{"compound": "SiO₂(101) (α-cristobalite, 4.9 single silanols/nm²)", "system": "band of the symmetric C-H stretch of CH3 bonded to C (3 modes per cell) at the reacting site after the step O-H* + Hf(OEt)4 → O-Hf(OEt)3* + EtOH, 1.6 nm² cell", "method": "rev-vdW-DF2", "remark": "not checked against measurements; the product may have lower forms", "IR intensity per cell with the field normal to the surface [km/mol]": 130}